compound  space group  case  method  remark  quadrupole coupling eQVzz/h of ¹¹⁵In [MHz]
bixbyite In2O3  Ia-3  Hf on In's site next to interstitial O, charge 0, spin 1/2, on the In site with 6 O at a mean 2.19 Å, about C1 symmetry, nucleus: In with 6 O at 2.12 to 2.27 Å, 2.58 Å from the atom with the most spin  PBEsol on HSE06 geometries  this charge is never the stable one; the sign means little, as η is near 1  -150